crystal, symmetry, functional, calculated band gap [eV]
Bi4As2S3, "Pnma, No. 62", HSE06+D3, 0.53